{"compound": "Tm4HfN5", "space_group": "I4/m", "method": "r²SCAN", "Drude plasma frequency calculated with r2SCAN [eV]": 4.38, "r2SCAN square-wire resistivity ρ (w = 8 nm, T = 300 K) [micro-ohm cm]": 35.7, "Ziman resistivity ρe-ph at T = 77 K (r²SCAN) [micro-ohm cm]": 1.35, "Drude relaxation time at 300 K (r2SCAN) [fs]": 15.0, "phonon-limited TCR at 300 K [% per K]": 0.470, "r2SCAN electrical resistivity anisotropy ratio (max/min)": 1.04}